Computed values

| crystal | functional | barrier height for holes going from the film to the substrate [eV] | barrier height for electrons going from the substrate to the film [eV] |
|---|---|---|---|
| cubic La2Hf2O7(110)/trigonal Si3N4(10-10) interface | r²SCAN+rVV10 with HSE06 band edges | -1.49 | -1.73 |